Simulation summary

r2SCAN+rVV10 predicts that the band of the Si-O stretch of OH bonded to Si (mixed with the antisymmetric Si-O stretch of O bonded to two Si; the lower in wavenumber of 2 such; 2 modes per cell) at the reacting site after the step O-H* + O-SiMe2(NMe2)* → (O)2SiMe2* + HNMe2 (earlier: SiMe2(NMe2)2 binds at O-H and loses NMe2 as HNMe2) on amorphous SiO2 with 4.1 OH per nm² (1.5 nm² cell) (remark: such values missed their lab check in r2SCAN+rVV10; one small patch, and a learned potential made the glass; the product may have lower forms) has a lowest harmonic frequency in the band of 964 cm^-1 and an upper end of the band's harmonic frequency range of 984 cm^-1.